Computed values

- Li6Cu8Al15 (P-3m1): r²SCAN solar absorptivity of a planar surface 34 %, negative of the ratio of the real to the imaginary part of the permittivity at 633 nm 0.00, optical reflectance for 633 nm light 61 %, daylight transmittance at a film thickness of 10 nm 12 %, absolute reflectance anisotropy between polarizations at 633 nm 4 points, principal plasma energy ratio ħω_p,mid/ħω_p,max 1
- Rb3SbTe4 (I-43m, no. 217): r²SCAN+rVV10 magnetization M 0.0 Bohr magnetons per atom
- Ti2WAl (Fm-3m, no. 225): PBEsol, fully quasi-harmonic fully quasi-harmonic average linear thermal expansivity at 300 K using the PBEsol functional 7.2 ppm/°C
- cesium iodide (Fm-3m, no. 225): r²SCAN+rVV10 density ρ 3.82 g/cm^3, decomposition energy ΔE_d (compound minus competing phases) 41 meV per atom, cohesive energy per atom 2.88 eV atom⁻¹; vs observed: CsI (Pm-3m): density = 4.525 g/cm³ (single crystal, 298 K), cohesive energy = 534 kJ/mol (heats of formation)
- Cs4RbAu2Cl3 (P2/m): HSE calculated minimum direct band gap 2.86 eV
- Sr2RhPtH6 (Fm-3m, no. 225): linear response in PBEsol electron-phonon coupling constant 0.34
- ThBN (Cmcm, no. 63): r²SCAN+rVV10 enthalpy of formation -1.4 eV atom⁻¹
- ZnBe4Se5 (R3m): r²SCAN density ρ 4.51 g/cm^3, decomposition energy ΔE_d (compound minus competing phases) 28 meV per atom, cohesive energy per atom 3.82 eV atom⁻¹
- gallium selenide (P-3m1, no. 164): r²SCAN+rVV10 density ρ 5.02 g/cm^3, decomposition energy ΔE_d (compound minus competing phases) 6 meV per atom, cohesive energy per atom 3.54 eV atom⁻¹; vs observed: GaSe (hexagonal, P63/mmc): density = 5.03 g/cm³
- KNbB2O6 (Pna2_1, no. 33): r²SCAN+rVV10 wavenumber of the softest optical phonon 33 1/cm, max. Gamma-point phonon frequency (incl. LO/TO splitting) 1536 1/cm, total width of the hyperbolic bands 741 1/cm, lowest polar phonon frequency 62 1/cm
- P4N4Cl8 (I-42m, no. 121): r²SCAN+D4 calculated minimum direct band gap 4.44 eV
- Sr2Pd2Ag (Immm): r²SCAN enthalpy of formation -0.6 eV atom⁻¹
- MgIrH3 (Cmcm, no. 63): GGA-PBEsol magnetization M 0.0 Bohr magnetons per atom
- dihafnium sulfide (P6_3/mmc, no. 194): HSE06+D3 calculated electronic band gap 0.0 eV
- Th2SbN2 (I4/mmm, no. 139): r²SCAN+rVV10 magnetization M 0.0 Bohr magnetons per atom
- NaZnNi2O4 (C2/m, no. 12): r²SCAN harmonic vibrational heat capacity per unit volume at 298 K calculated with r2SCAN 3.50 MJ/(m³·K)
- Cs2NaSbS4 (C2, no. 5): r²SCAN+rVV10 density ρ 3.29 g/cm^3, cohesive energy per atom 3.25 eV atom⁻¹
- ZrOSe (P4/nmm): DD-r²SCANH with spin-orbit coupling calculated electronic band gap 1.3 eV
- NaSmSe2 (R-3m, no. 166): r²SCAN r2SCAN high-frequency relative permittivity 5.61
- WO2F (P4/mmm, no. 123): r²SCAN+rVV10 optical transmission window width above the lowest-energy plasmon 0.97 eV, energy width of the hyperbolic regime 0.73 eV, C* value in CIELAB colour space 33, lightness L* 82, a* -8, b* (yellowness/blueness) 33
- Li2Ba2CeO5 (C2/m, no. 12): r²SCAN ratio of coherence conductivity κ_c to total lattice thermal conductivity κ_L at 300 K (BTE with the r2SCAN functional) 8 %, ratio of maximum to minimum directional lattice thermal conductivity at 300 K from the Boltzmann transport equation with the r2SCAN functional 1.96, smallest principal value of the lattice thermal conductivity tensor at 300 K from the Boltzmann transport equation with r²SCAN 2.57 W/m·K, r2SCAN BTE mode-averaged phonon linewidth normalized by frequency at 300 K 3.3 %, largest principal value of the r2SCAN BTE lattice thermal conductivity tensor at 300 K 5.02 W/m·K, Λ_50 at 300 K (phonon BTE, r2SCAN) 16.0 nm
- AlTi4N3 (P63/mmc): r²SCAN enthalpy of formation -1.6 eV atom⁻¹
- B19 MoPt: r²SCAN resistivity ρ at 300 K 18 micro-ohm cm
- ZrTiGe (I4/mmm): r²SCAN magnetization M 0.0 Bohr magnetons per atom